Computed values

* tetragonal intermetallic PtHg in P4/n, (112) surface plane: r²SCAN E_surf 0.88 J m⁻²
* monoclinic tin germanide (Sn₂Ge) in C2/m, (001) surface plane: r²SCAN E_surf 0.83 J m⁻²
* triclinic barium iron oxide (Ba₂Fe₂O₅) in P1, (010) surface plane: r²SCAN (remark: may be polar) E_surf 0.80 J m⁻²
* cubic intermetallic MnBe in Pm-3m, (110) surface plane: r²SCAN E_surf 2.50 J m⁻²
* orthorhombic lanthanum titanium oxide (La₂TiO₅) in Cmc2₁, (310) surface plane: r²SCAN E_surf 0.84 J m⁻²
* perovskite CeTaN₃ in Pnma, (001) surface plane: r²SCAN E_surf 1.44 J m⁻²
* NaCaY2Mn2Zr2O12 in Cc, (111) surface: r²SCAN (remark: may be polar) E_surf 1.29 J m⁻²
* hexagonal zirconium titanium chromium germanide (ZrTiCr₂Ge₂) in P-62m, (11-22) surface plane: r²SCAN E_surf 1.77 J m⁻²
* orthorhombic V₂Fe₃RuBeSi in Pmm2, (001) surface plane, no spin: r²SCAN E_surf 3.56 J m⁻²
* hexagonal intermetallic LaCoNiIr₃ in P-6m2, (10-11) surface plane: r²SCAN E_surf 2.13 J m⁻²
* cubic PrH₃, (331) surface plane: r²SCAN E_surf 0.67 J m⁻²
* hexagonal gallium tin antimonide (GaSnSb) in P6₃mc, (20-21) surface plane: r2SCAN+rVV10 E_surf 0.64 J m⁻²